We ran r²SCAN on an ordered alloy with V substituting for 1 of 16 W atoms in W (Im-3m, no. 229) (uncharged W15V ordered cell, symmetry Pm-3m) (remark: good to about 1 Å³) and found that its volume difference from the pure host crystal per vanadium atom is -2.6 Å^3.